{"formula": "the reaction Ru(dmpd)2* → Ru(CH3C(CH2)CHC(CH2)CH2)(dmpd)* + H* on Ru(10-15) precovered with 5.9 O per nm²", "case": "1.69 nm² cell, dmpd: 2,4-dimethylpentadienyl", "xc": "rev-vdW-DF2", "remark": "this method missed its lab check on clean surfaces' barriers; the layer rearranges into a higher form than its reference, and a lower one may exist; the search may have missed a lower arrangement of the layer; it binds differently on the clean surface", "coverage-induced shift of the transition-state energy from its clean-surface value, both relative to the gas phase [eV]": 1.76}